Relaxed structures from a DFT study of these cases:
- rock-salt BaO with 1 Ca for Ba in 16 formula units; stress-free
- rock-salt CaO; stress-free

They can include metastable forms, forms that only their symmetry keeps from distorting, and reference structures, such as a clean host or a free molecule. Many lattices were held, and may come from another functional. Learned potentials proposed many of the starting structures, and made any amorphous part.

A crystal, started in the rock salt structure (Ba15CaO16), loosely relaxed in PBEsol with the lattice free:
{"group": "Cm", "cell": {"a": 10.923, "b": 15.433, "c": 9.452, "beta": 125.29}, "sites": [["Ba", "2a", 0.0032, 0, 0.2465], ["Ba", "2a", 0.2485, 0.5, 0.7405], ["Ba", "2a", 0.2536, 0, 0.7508], ["Ba", "4b", 0.001, 0.2528, 0.2456], ["Ba", "4b", 0.1243, 0.3762, 0.9977], ["Ba", "4b", 0.13, 0.1234, 0.9984], ["Ba", "4b", 0.249, 0.2518, 0.7433], ["Ba", "4b", 0.3716, 0.3762, 0.4928], ["Ba", "4b", 0.3767, 0.1238, 0.4926], ["Ca", "2a", 0.0018, 0.5, 0.2324], ["O", "2a", 0.0005, 0.5, 0.7473], ["O", "2a", 0.0007, 0, 0.7471], ["O", "2a", 0.2248, 0.5, 0.2496], ["O", "2a", 0.2474, 0, 0.2496], ["O", "4b", 0.1259, 0.3747, 0.5003], ["O", "4b", 0.1272, 0.1266, 0.5046], ["O", "4b", 0.2505, 0.25, 0.247], ["O", "4b", 0.3767, 0.3764, 0.0039], ["O", "4b", 0.3888, 0.1119, 0.026], ["O", "4b", 0.4968, 0.25, 0.751]]}

A crystal, started in the rock salt structure (Ba15CaO16), relaxed in PBEsol with the lattice free:
{"group": "R3m", "cell": {"a": 15.439, "c": 9.453}, "sites": [["Ba", "9b", 0.0021, 0.501, 0.7459], ["Ba", "9b", 0.0825, 0.1649, 0.4167], ["Ba", "9b", 0.1651, 0.0826, 0.0766], ["Ba", "18c", 0.0002, 0.2473, 0.7468], ["Ca", "3a", 0, 0, 0.7327], ["O", "3a", 0, 0, 0.2486], ["O", "9b", 0.0001, 0.5, 0.2483], ["O", "9b", 0.0839, 0.1678, 0.9189], ["O", "9b", 0.1492, 0.0746, 0.6018], ["O", "18c", 0.0845, 0.4156, 0.9215]]}

A crystal, started in the rock salt structure (Ba15CaO16), relaxed in r2SCAN+rVV10 with the lattice free:
{"group": "R3m", "cell": {"a": 15.506, "c": 9.494}, "sites": [["Ba", "9b", 0.0016, 0.5008, 0.748], ["Ba", "9b", 0.0823, 0.1646, 0.4193], ["Ba", "9b", 0.1649, 0.0824, 0.0782], ["Ba", "18c", 0.0001, 0.2471, 0.7486], ["Ca", "3a", 0, 0, 0.7411], ["O", "3a", 0, 0, 0.2493], ["O", "9b", 0.0001, 0.5001, 0.2488], ["O", "9b", 0.0811, 0.1622, 0.9129], ["O", "9b", 0.1515, 0.0758, 0.5992], ["O", "18c", 0.0839, 0.4161, 0.9191]]}

A crystal, started in the rock salt structure (Ba15CaO16), relaxed in LDA with the lattice free:
{"group": "R3m", "cell": {"a": 15.287, "c": 9.355}, "sites": [["Ba", "9b", 0.0022, 0.5011, 0.7465], ["Ba", "9b", 0.0823, 0.1645, 0.417], ["Ba", "9b", 0.1653, 0.0826, 0.0765], ["Ba", "18c", 0.0002, 0.2472, 0.7464], ["Ca", "3a", 0, 0, 0.7352], ["O", "3a", 0, 0, 0.2481], ["O", "9b", 0.0001, 0.5001, 0.2476], ["O", "9b", 0.0835, 0.167, 0.9179], ["O", "9b", 0.1486, 0.0743, 0.6024], ["O", "18c", 0.0847, 0.4154, 0.9216]]}
